First-principles data

* SrTa4O11 (P6322, No. 182), S on the O site (site 2 of 3), 1-in-22 replacement: PBEsol computed width of the largest electronic gap close to E_F 2.702 eV, computed ε(lowest unoccupied) − ε(highest occupied) 2.702 eV
* Li2Ba2ZrS5 (C2/m, No. 12), Ni on the Li site, 1-in-6 replacement: HSE06 computed width of the largest electronic gap close to E_F 1.247 eV, computed ε(lowest unoccupied) − ε(highest occupied) 1.247 eV, net spin magnetization integrated over the cell 1 μ_B, maximum spin magnetic moment on a single atom 0.956 μ_B
* Cd2STe (P3m1, No. 156), neutral Te self-interstitial, cell size N_atoms = 36: M06-2X computed width of the largest electronic gap close to E_F 3.229 eV, computed ε(lowest unoccupied) − ε(highest occupied) 3.229 eV
* Na2HOBr (P21/m, No. 11), neutral missing Na atom (4-fold site), cell size N_atoms = 30: GAM (remark: doubtful: the moment doesn't fit the electron count, so bands are partly filled on this k-mesh) computed width of the largest electronic gap close to E_F 3.658 eV, computed ε(lowest unoccupied) − ε(highest occupied) 0.000 eV
* LiSc2BiO6 (R3, No. 146), neutral Cu at an interstitial site, cell size N_atoms = 40: HSE06 computed width of the largest electronic gap close to E_F 2.209 eV, computed ε(lowest unoccupied) − ε(highest occupied) 2.209 eV, net spin magnetization integrated over the cell 1 μ_B, maximum spin magnetic moment on a single atom 0.736 μ_B
* KMnCO3F (P-6c2, No. 188), Cr on the Mn site, 1-in-6 replacement: HSE06 (remark: not the ground state) computed width of the largest electronic gap close to E_F 3.895 eV, computed ε(lowest unoccupied) − ε(highest occupied) 3.895 eV, net spin magnetization integrated over the cell 29 μ_B, maximum spin magnetic moment on a single atom 4.413 μ_B
* β-GaS (P63/mmc), Ni substituting for S, 1 in 16: r²SCAN computed width of the largest electronic gap close to E_F 1.161 eV, computed ε(lowest unoccupied) − ε(highest occupied) 1.161 eV; vs measured: undoped GaS (P63/mmc): band gap 2.5 eV
* Cd4Zn2Se3Te3 (P3m1, No. 156), Cu on the Cd site (site 3 of 4), 1-in-12 replacement: HSE06 computed width of the largest electronic gap close to E_F 1.001 eV, computed ε(lowest unoccupied) − ε(highest occupied) 0.000 eV
* InAs: HISS computed width of the largest electronic gap close to E_F 0.907 eV, computed ε(lowest unoccupied) − ε(highest occupied) 0.907 eV; vs measured: band gap 0.35 eV (bulk)
* Sn3Si5C2Ge6 (P1, No. 1): HSE06 computed width of the largest electronic gap close to E_F 0.285 eV, computed ε(lowest unoccupied) − ε(highest occupied) 0.285 eV
* ferroelectric LiNbO3 (R3c), Lu substituting for Nb, 1 in 8: Hartree-Fock (remark: doubtful) computed width of the largest electronic gap close to E_F 12.18 eV; vs measured: undoped LiNbO3 (R3c): optical gap 3.8 eV (single crystal, onset of fundamental absorption, approximate)
* MgVO3 (Cmcm, No. 63), W on the vanadium site, 1-in-8 replacement: DD-RSH-CAM computed width of the largest electronic gap close to E_F 4.029 eV, computed ε(lowest unoccupied) − ε(highest occupied) 3.195 eV, net spin magnetization integrated over the cell 7 μ_B, maximum spin magnetic moment on a single atom 0.830 μ_B
* Bi5SbS4Te5 (Cm): HSE06+D3(BJ) computed width of the largest electronic gap close to E_F 1.158 eV, computed ε(lowest unoccupied) − ε(highest occupied) 1.158 eV
* InGa3PAs3 (R3m): DD-RSH-CAM computed width of the largest electronic gap close to E_F 0.858 eV, computed ε(lowest unoccupied) − ε(highest occupied) 0.858 eV
* Tl2HgSe2 (P21/c): GAM computed width of the largest electronic gap close to E_F 0.736 eV, computed ε(lowest unoccupied) − ε(highest occupied) 0.736 eV
* orthorhombic perovskite YGaO3, La on the Y site, 1-in-8 replacement: PBEsol computed width of the largest electronic gap close to E_F 3.873 eV, computed ε(lowest unoccupied) − ε(highest occupied) 3.873 eV
* Y3ScO6 (R-3, No. 148), S on the O site (site 2 of 2), 1-in-24 replacement: r²SCAN computed width of the largest electronic gap close to E_F 4.517 eV, computed ε(lowest unoccupied) − ε(highest occupied) 4.517 eV
* Zn2V3O8 (C2/m), neutral V-on-Zn antisite, 26-atom cell: HSE06 computed width of the largest electronic gap close to E_F 1.715 eV, computed ε(lowest unoccupied) − ε(highest occupied) 1.715 eV, net spin magnetization integrated over the cell 9 μ_B, maximum spin magnetic moment on a single atom 1.217 μ_B
* rutile TiO2, Li on the Ti site, 1-in-16 replacement: PBEsol (remark: doubtful: the moment doesn't fit the electron count, so bands are partly filled on this k-mesh) computed width of the largest electronic gap close to E_F 1.782 eV, computed ε(lowest unoccupied) − ε(highest occupied) 0.000 eV; vs measured: undoped TiO2 (rutile, P42/mnm): band gap 3.0 eV (bulk)
* alpha-NiMoO4 (C2/m): BLYP computed width of the largest electronic gap close to E_F 1.147 eV, computed ε(lowest unoccupied) − ε(highest occupied) 1.147 eV; vs measured: band gap 2.0 eV
* SnGaF5 (C2/c, No. 15): PBEsol computed width of the largest electronic gap close to E_F 3.677 eV, computed ε(lowest unoccupied) − ε(highest occupied) 3.677 eV
* Na2MnSiO4 (Pc, No. 7), Li on the Na site (site 1 of 2), 1-in-8 replacement: PBEsol computed width of the largest electronic gap close to E_F 1.263 eV, computed ε(lowest unoccupied) − ε(highest occupied) 1.263 eV
* MgAlNO (Pca21), Ga substituting for Al, 25% Ga: r2SCAN+D4 computed width of the largest electronic gap close to E_F 3.376 eV, computed ε(lowest unoccupied) − ε(highest occupied) 3.376 eV
* SnSi5Ge6 (P2), As substituting for Ge (next to 3 Si and 1 Sn), 1 in 12: SCAN computed width of the largest electronic gap close to E_F 0.388 eV, computed ε(lowest unoccupied) − ε(highest occupied) 0.000 eV